Calculated properties

Calculations on dissolved Bi in IrO2 [P42/mnm] (rich limits set by the pure elements or spontaneous vacancies, ignoring other compounds) with RPBE on r2SCAN geometries (remark: the same calculation in r2SCAN missed its lab check) yield an equilibrium activation energy of diffusion by Ir vacancies, from its most stable site (Ir-rich) of 5.89 eV and an equilibrium activation energy of diffusion by Ir vacancies, from its most stable site (O-rich) of 4.07 eV.